{"formula": "Cu12Fe17RuO40", "sg": "C2/m", "xc": "r2SCAN", "maximum magnetic moment on an individual atom [μB]": 3.77, "saturation magnetisation μ_0M_s [T]": 0.00, "min(E_non-FM) − EFM [meV per magnetic atom]": -250}
{"formula": "Ca-Pt-Tl compound CaPtTl2", "sg": "#63", "xc": "r2SCAN", "bulk modulus B [GPa]": 64}
{"formula": "Ga3Al5O12", "sg": "P-1", "xc": "r2SCANh", "cell volume per atom [Å³/atom]": 8.8}
{"formula": "Ca2MoCu", "sg": "Pmma", "xc": "r2SCAN", "ΔEf [eV/atom]": 0.00}